the reaction Ru(chd)(CO)3* → Ru(chd)(CO)2* + CO* on Ru/Si-terminated CsCl-type RuSi(110) (chd: 1,3-cyclohexadiene) was studied in harmonic transition-state theory on RPBE//rev-vdW-DF2 (remark: DFT didn't follow the whole path; the saddle is mainly another motion than the bond's breaking), where its log10 of the backward rate constant in site⁻¹ s⁻¹ at 300 °C and unit coverages equals -3.7 and its log10 of the reactive sticking coefficient at 300 °C equals -14.2.

The reaction H(g) + Cl* → HCl(g) (abstraction by a radical) at a surface Si atom at a step's edge on otherwise H-covered 4H-SiC(000-1) with bilayer steps (a neighbouring Si bears H, 2.62 nm² cell) was studied in r2SCAN+rVV10 (remark: this method missed its lab check on barriers), where its activation energy with respect to the adsorbed reactant equals 0.46 eV, its ΔETS with reactants at infinite separation as reference equals 0.36 eV, its barrier for the back reaction of the adsorbed products equals 0.28 eV and its overall reaction barrier, maximum energy rise from any state to a subsequent state, including product desorption equals 0.46 eV.

Within PBEsol at r2SCAN's lattice, the Sn(Si)-H(i) complex in α-quartz silicon dioxide (charge +1, C1 symmetry, local vibrational mode: the highest of 2, mainly a stretch of O-H) (remark: rough, as the stretch pulls hard on its neighbours) is found to have a harmonic vibrational frequency of 3020 cm⁻¹.

Within ωB97M-V/SMD//B3LYP-D4, the aqueous reaction H2O + H4O6Si4 (SMILES O1[SiH]2O[SiH]3O[SiH]1O[SiH](O2)O3) → H6O7Si4 (SMILES O[SiH]1O[SiH]2O[SiH](O)O[SiH](O1)O2) (1 mol dm⁻³ in pure water, undissociated forms, no explicit solvent) (remark: checked against only a few measurements) is found to have a change in Gibbs energy on reaction at 25 °C of -52.2 kJ mol⁻¹ and an electronic energy change of the reaction of -73.0 kJ mol⁻¹.

A surface Ni atom (bonded to 6 Al and 4 Ni, and to Si of the adsorbate; 0.2 Å below the adsorbate-free surface's top heavy atom) beside intact adsorbed SiF4 on clean NiAl(110) slab (adsorbed at a surface density of 1.08 × 10¹⁴ per cm²) was studied in r2SCAN on r2SCAN+rVV10 geometries (remark: partly dissociated, with a bond stretched by over 18%), where its ground-state Bader charge of Ni equals -1.96 e and its Bader atomic charge q(Ni) in the core-hole final state, hole charge counted equals -1.19 e.

Within PBE0-D3(BJ), gaseous HfF4(CO) is found to have a molecular dipole moment of 2.46 D, a HOMO level of -11.51 eV, a calculated frontier orbital energy gap of 9.43 eV, a zero-point vibrational energy of 39.1 kJ mol⁻¹, a standard absolute molar entropy, 298 K of 403 J/(mol K) and a harmonic frequency of the mode with the highest IR intensity of 642 cm⁻¹.

Within transition-state theory on rev-vdW-DF2//r2SCAN+rVV10, the reaction [C4H10O3P]H* + Ru(EtCp)2 → [C4H10O3P]Ru(EtCp)* + EtCpH (Ru(EtCp)2 = bis(ethylcyclopentadienyl)ruthenium) at a full inhibitor layer of butylphosphonic acid (bound by BuPO3H2 → PC4H10O3* + ½ H2; 5.7 per nm²) on pristine Ru(0001) (at a gas pressure of 10 Pa, in a 1.57 nm² simulation cell) (remark: not checked against measurements; from a constrained structure, not a true saddle; the final products' energy is unknown; the reference layer relaxed to a lower form; with estimated vibrations) is found to have a lg(r_net / s⁻¹) per site, competing pathways excluded, T = 150 °C of -82.4, a lg(r_net / s⁻¹) per site, competing pathways excluded, T = 250 °C of -66.9 and a lg(r_net / s⁻¹) per site, competing pathways excluded, T = 350 °C of -56.4.

A Ga atom (bonded to 5 O; to 4 O without the defect; 3.28 Å from the defect) at an O vacancy (charge +2; the missing O was bonded to 2 Ga and 1 Zn; nearest metals Ga at 1.8 Å, Zn at 2.0 Å, Ga at 2.1 Å, Ga at 3.3 Å and Ga at 3.7 Å) in low-density a-InGaZnO4 model with ρ = 5.53 g·cm⁻³ was studied in r2SCAN (remark: such values missed their lab check; a learned potential made the glass), where its ⁷¹Ga C_Q equals -16.7 MHz and its EFG tensor asymmetry equals 0.40.